Task: estimate the r2SCAN result for interstitial Ru (Ru_{i}) in yttrium aluminum garnet (YAG).
Answer: Bader charge of the Ru atom (defect charge +5) 2.02 e, Bader charge of the Ru atom (defect charge +4) 1.67 e, Bader charge of the Ru atom (defect charge +3) 1.32 e, Bader charge of the Ru atom (defect charge +2) 0.92 e, Bader charge of the Ru atom (defect charge +1) 0.33 e and Bader charge of the Ru atom (defect charge 0) 0.31 e

Q: What does r2SCAN on r2SCAN+rVV10 geometries give for a Mo atom (bonded to 6 C, and to Ni of the surface) of intact adsorbed Mo(CO)6 on bare (010) surface of NiSi (space group Pnma, b < a and b < c) (adsorbed at a surface density of 0.89 × 10¹⁴ per cm²) (remark: the thin slab distorts; the surface is metastable, as it has a lower form; at best metastable, as a reacted form is lower; a bond of the surface opens)?
A: The Bader charge of Mo (ground state) is 1.40 e, the Bader charge of Mo (with the core hole, counting its charge) is 1.06 e and the adsorbate's gain of Bader electrons with the core hole (which overstates the charge transfer) is 0.86.

Task: estimate the r2SCAN-D4//ωB97X-D3(BJ) result for gaseous MoCl4(NEtMe) (name: tetrachloro(ethylmethylamido)molybdenum) (remark: not checked against measurements; the ion is at best metastable).
Answer: adiabatic ionization energy 7.93 eV

Task: estimate the RPBE result for Ge (germanium) in Fd-3m (tensile axis [111], superimposed isotropic tension held at 2 GPa, remaining stresses relaxed, with the hydrostatically expanded crystal as the stress and strain reference).
Answer: true tensile stress (at 15% tensile strain) 8.60 GPa, true tensile stress (at 16.2% tensile strain) 8.47 GPa and true tensile stress (at 17.5% tensile strain) 8.14 GPa

Q: What does r2SCAN+rVV10 give for the reaction Si-N + HF → Si-F + H-N of one molecule with one Si-N bond in H-containing amorphous SiBCN (8 at.% H, simulated as Si28B24N54C8H10) (at one 1.8 Å bond picked for a low transition state, with the attacked Si bonded to 3 N and 1 C, and the leaving N to 3 Si at angles of 100° and 107° to the bond, at the transition state) (remark: the glass is a bond-switching model; the attacked bond doesn't fully break)?
A: The imaginary wavenumber with the rest of the glass held still is 169 cm-1, the distance from the attacked Si to the leaving N is 1.89 Å, the distance from the attacked Si to the molecule's F is 2.42 Å, the distance from the molecule's F to the transferred H is 1.45 Å and the distance from the leaving N to the transferred H is 1.10 Å.

Task: estimate the r2SCAN result for GaAs (F-43m) with Si on 3.7% of the Ga sites (8.1×10²⁰ cm⁻³) (periodic array of neutral dopants, at the undoped r2SCAN lattice, no spin-orbit coupling) (remark: not checked against measurements).
Answer: shift of the valence band edge on doping (aligned at the host's cores) -0.061 eV, spectral weight kept by the valence band edge 98 %, share of the valence band edge on Si 0.4 %, shift of the conduction band edge on doping (aligned at the host's cores) -0.145 eV, spectral weight kept by the conduction band edge 85 % and share of the conduction band edge on Si 6.2 %

Task: estimate the r2SCAN+rVV10 on r2SCAN geometries result for cleavage fracture on (100) planes in Mo (molybdenum) in Im-3m (cleaved between layers 1.58 Å apart, reconstructed surface cell 4.46 × 4.46 Å) (remark: not checked against measurements; r2SCAN probably overstates the clean faces' magnetism).
Answer: relaxed work of separation (both faces together, for the lowest structure found in r2SCAN) 7.51 J/m²

Task: estimate the r2SCAN on r2SCAN+rVV10 geometries result for one Ne atom in vitreous Nb2O5 (at one cell's limiting aperture, a ring window of 7 Nb and 7 O atoms, centered 1.89 Å from the closest atom of the undeformed glass, nearest contact Ne–O 2.26 Å) (remark: not checked against measurements; a learned potential made the glass).
Answer: barrier to permeation (highest point of the easiest path through the glass, relative to the free gas) 1.35 eV and barrier to diffusion (highest point of the easiest path through the glass, relative to the lowest site) 1.38 eV

Task: estimate the scalar-relativistic r2SCAN result for an isolated pair of neutral As and Hf atoms (lowest electronic state found).
Answer: energy of the next electron configuration found above the lowest (1.6 Å apart) 0.37 eV, energy of the next electron configuration found above the lowest (1.8 Å apart) 0.90 eV, energy of the next electron configuration found above the lowest (2 Å apart) 0.93 eV and energy of the next electron configuration found above the lowest (2.2 Å apart) 0.77 eV

Q: What does r2SCAN give for an O atom (bonded to 1 Ga and 3 Zn; 3.81 Å from the defect) at an O vacancy (charge +2; the missing O was bonded to 1 Ga and 3 Zn; nearest metals Zn at 2.1 Å, Ga at 2.3 Å, Zn at 2.5 Å, Zn at 2.6 Å and Zn at 3.1 Å) in amorphous In-Ga-Zn oxide (In:Ga:Zn = 1:3:6) (remark: not checked against measurements; a learned potential made the glass; includes a lasting rearrangement of the glass; without the cell's charged background, about 0.2 eV higher per unit of positive charge; with the core hole its sign may differ)?
A: The initial-state O 1s binding-energy shift (relative to its element's mean in the defect-free film) is 0.22 eV and the initial-state O 1s binding-energy shift (relative to the same atom without the defect) is 0.07 eV.

Task: estimate the scalar-relativistic Hartree-Fock result for an isolated neutral V–Y atom pair (lowest state identified, spin-unrestricted SCF) (remark: unlike r2SCAN's).
Answer: net number of unpaired spins (1.5 Å apart) 4, net number of unpaired spins (1.6 Å apart) 6, net number of unpaired spins (1.8 Å apart) 6, net number of unpaired spins (2 Å apart) 6 and net number of unpaired spins (2.2 Å apart) 6

Q: What does LAK ΔSCF on r2SCAN geometries give for an O atom (of a hydroxyl; neighbours Ga at 1.90 Å (which has 4 O), In at 2.32 Å (6 O); H at 0.982 Å; 0.98 Å from the defect) at interstitial H (charge -1; as a hydroxyl; nearest metals Ga at 2.4 Å, Zn at 2.6 Å, In at 2.8 Å, Ga at 3.1 Å and Zn at 3.3 Å) in amorphous-phase InGaZnO4 (remark: a learned potential made the glass; metals trap two of the electrons, and in HSE06 such forms are almost never as stable as charge +1; includes a lasting rearrangement of the glass; without the cell's charged background, about 0.2 eV higher per unit of positive charge)?
A: The core-level O 1s binding-energy shift (relative to its element's mean in the defect-free film) is 1.45 eV.

Task: estimate the ωB97M-V//PBE0-D3(BJ) result for the gas-phase reaction SiH3Cl → SiH2Cl + H.
Answer: bond dissociation enthalpy at 298 K 386.1 kJ/mol, Gibbs energy of reaction at 298 K and 1 bar 348 kJ/mol, Gibbs energy of reaction at 500 K and 1 bar 322 kJ/mol and Gibbs energy of reaction at 700 K and 1 bar 295 kJ/mol

Q: What does HSE06 ΔSCF on r2SCAN+rVV10 geometries give for a C atom (in C2H5S; bonded to 3 H and C) of reacted EtSH (split into C2H5S (on Ga) and H (on N)) on GaN(10-10) (clean surface) (adsorbed at a surface density of 1.01 × 10¹⁴ per cm²) (remark: not checked against measurements; other products may be lower)?
A: The core-level C 1s binding-energy shift (relative to C bonded to 3 H and C in gaseous EtSH) is -1.35 eV.

Q: What does r2SCAN give for Ti2Cd in I4/mmm?
A: The lattice constant a is 2.841 Å and the lattice constant c is 13.507 Å.
Experiment gives it a = 2.865, c = 13.42 Å (MoSi2 type).

Q: What does HSE06 on r2SCAN+rVV10 geometries give for rocksalt-structured ZnO with 25% of its cation sites taken by Na and 25% by Ga (no applied stress, one SQS realization with cell contents Zn24Na12Ga12O48) (remark: this method missed its lab check)?
A: The calculated band gap (counting any defect levels) is 3.3 eV.

Q: What does HSE06 (partly with r2SCAN force constants) + T-matrix and Boltzmann transport give for Y on In's site in zinc-blende InP in F-43m (neutral, 1e20 defects/cm³) (remark: the same calculation in r2SCAN missed its lab check)?
A: The lattice thermal conductivity at 300 K (with only the defect's mass change) is 61.2 W/(m K) and the lattice thermal conductivity at 300 K (with only the defect's force-constant change) is 30.4 W/(m K).

Task: estimate the ωB97M(2)//PBE0-D3(BJ) result for the gas-phase reaction ScMe3 + NH3 → ScMe2(NH2) + CH4 (remark: not checked against measurements).
Answer: reaction enthalpy at 298 K -131.5 kJ/mol

Task: estimate the r2SCAN ΔSCF on HSE06 geometries result for a Hf atom (bonded to 6 O at 2.01 to 2.40 Å; 2.3 Å from the defect's centre; 4.8 Å into the amorphous HfO2 from the interface) at an O vacancy (charge +2; 3.1 Å into the amorphous HfO2 from the interface) in a stack of amorphous HfO2 on an amorphous Al2O3 substrate (remark: atoms' shifts narrowly missed their lab check; one small model of the interface; the frozen core made Hf's shifts 21% too large in test molecules).
Answer: core-level Hf 4f binding-energy shift (relative to the mean line inside the amorphous HfO2 without the defect) 0.53 eV

Task: estimate the RPBE//rev-vdW-DF2 result for CN* on Al/Sc-terminated Al3Sc(111) (1.16 nm² of surface per periodic cell) (remark: not checked against measurements; the surface itself rearranges; at best metastable in rev-vdW-DF2; may be far too high, as forms that rebuild the surface were set aside).
Answer: mean formation energy per adsorbate (10.3 per nm², against CH4(g), NH3(g) and H2(g)) 2.98 eV

Task: estimate the harmonic transition-state theory on rev-vdW-DF2 result for Mo(NH)I2* decomposition to MoNI2* + H* over Mo/N-terminated β-Mo2N(001) (remark: this method missed its lab check on barriers).
Answer: log10 of the backward rate constant in s⁻¹ (300 °C, per site at unit coverages) 2.0

Q: What does r2SCAN give for Y,Ta-codoped polar orthorhombic HfO2 (Pca2₁) with 6.25% Y and 6.25% Ta on the cation sites ((001) film, 0% biaxial strain, Hf28Y2Ta2O64 SQS cell, single domain, axis 1 = long axis, axis 3 ∥ P (fluorite reference)) (remark: not checked against measurements)?
A: The elastic constant C44 is 94 GPa, the elastic constant C55 is 89 GPa and the elastic constant C66 is 131 GPa.

Q: What does scalar-relativistic PBE0 give for an isolated neutral Se–Sn atom pair (lowest-lying state found, central collision (b = 0), energy in the centre-of-mass frame) (remark: not checked against measurements)?
A: The distance of closest approach (at 1 eV) is 1.811 Å, the distance of closest approach (at 3 eV) is 1.751 Å, the distance of closest approach (at 10 eV) is 1.616 Å, the distance of closest approach (at 30 eV) is 1.414 Å, the distance of closest approach (at 100 eV) is 1.144 Å and the distance of closest approach (at 300 eV) is 0.907 Å.

Q: What does r2SCAN give for the Si adatom on Hf/Si-terminated FeB-type HfSi(001) (ideal cut, lowest-energy termination) (remark: not checked against measurements; a lower path may exist; this ideal face wouldn't be stable in equilibrium)?
A: The Vineyard attempt frequency (across [010]) is 11 THz and the magnitude of the saddle's imaginary frequency (across [010]) is 3.3 THz.